First-principles data

Within r2SCAN, an O atom (bonded to 3 In; 2.97 Å from the defect) at an O vacancy holding one H (charge +1; as H on metal; the missing O was bonded to 2 In and 1 Ga; nearest metals Ga at 2.0 Å, In at 2.1 Å, In at 2.2 Å, In at 3.4 Å and In at 3.6 Å) in amorphous In-Ga mixed oxide with a molar In-to-Ga ratio of 2:1 (remark: not checked against measurements; a learned potential made the glass; includes a lasting rearrangement of the glass; without the cell's charged background, about 0.2 eV higher per unit of positive charge; with the core hole its sign may differ) is found to have an initial-state oxygen 1s core-electron binding energy minus its mean value in the film without defects of -0.11 eV and an O 1s binding energy shift in the initial-state approximation, relative to the same atom without the defect of 0.17 eV.